[r2SCAN+rVV10] bare TiC(100) surface, etch step CCl4(g) → CCl3 (on 2 Ti) + Cl (on 1 Ti), where the CCl3 is held only through its Cl, with no bond from its C to the surface (CCl4 breaking its C-Cl bond), in-plane supercell area: 1.21 nm2 (remark: not checked against measurements): initial-state adsorption energy E_ads (negative values indicate binding) = -0.72 eV, reaction energy ΔE_r from the isolated reactants to the product = -0.60 eV, ΔE_rxn for the same dissociation from isolated reactants to the lowest-energy product located (not necessarily the bonding shown in the equation) = -1.00 eV
[RPBE//rev-vdW-DF2] the reaction Ni(dmap)2* → Ni(CH3N(CH3)CH2C(CH3)O)(dmap)* + H* on Al/Ni-terminated NiAl(110) precovered with 11.0 H per nm², 1.64 nm² cell, dmap: 1-dimethylamino-2-propoxide (remark: the saddle has no imaginary mode on a rigid slab; any barrier to entering the layer is left out): apparent activation barrier, referenced to the gas-phase reactant = 1.95 eV
[ωB97M-V/SMD//B3LYP-D4] Si(GeH3)(SiH3)(OH)–GeH3 + H2O (aqueous Si–Ge cleavage, SiGe cluster model), pure water, 3 explicit water molecules added, direct reaction, no adduct formed (remark: this method missed its lab check; ωB97M-V's barriers for Ge and SiGe are far above those from measured etch rates): maximum Gibbs energy rise from the reactants or any minimum to a later transition state at 25 °C = 89.9 kJ/mol, log10 of the reaction rate per bond in 1/s from the Eyring equation for pure water at 25 °C = -3.0
[HSE06 on r2SCAN geometries] indium zinc oxide (amorphous, 1 In per 2 Zn), O atom (bonded to 3 In and 1 Zn at 2.07 to 2.31 Å), quenched structure 5, no defects (remark: such values missed their lab check; a learned potential made the glass): C_Q (e²qQ/h) of ¹⁷O = -2.64 MHz
[optB88-vdW//rev-vdW-DF2] reaction Ti(NH3)CpCl* → Ti(HCl)(NH2)(Cp)* on N/Ti-terminated TiN(100) (remark: this method puts whole depositions too far uphill): energy of reaction with all species adsorbed separately = 2.99 eV
[r2SCAN+rVV10] complex of one sulfur vacancy and 2 hydrogen atoms near the interface of amorphous SiO2 on single-layer MoS2, 1.5 Å inside the MoS2 monolayer, measured from interface 1 (remark: one site in one model; not checked against measurements): binding energy (positive if bound) relative to 2 separate atoms of interstitial H 0.4 Å into the monolayer MoS2 (Fermi level at the VBM of monolayer MoS2) = 1.03 eV, binding energy (positive if bound) relative to 2 separate atoms of interstitial H 0.4 Å into the monolayer MoS2 (Fermi level at mid-gap of monolayer MoS2) = 2.04 eV
[r2SCAN with HSE06 band edges] Ga3AlP4 (P-43m, cubic), substitutional Cr on the Al site, ordered alloy (remark: such peaks were too low in GaN; this method missed its lab check on levels): photoluminescence peak energy for radiative recombination of a valence-band hole with the defect in charge state -1 = 1.19 eV
[harmonic transition-state theory on r2SCAN+rVV10//rev-vdW-DF2] the reaction AlH(CH3)2* → Al(CH3)2* + H* on Al/Rh-terminated RhAl(110) precovered with 15.8 Rh per nm², 1.01 nm² cell (remark: the same calculation in rev-vdW-DF2 missed its lab check on clean surfaces' barriers): common logarithm of the reaction probability per molecule striking the surface from the gas at 300 °C = 0.0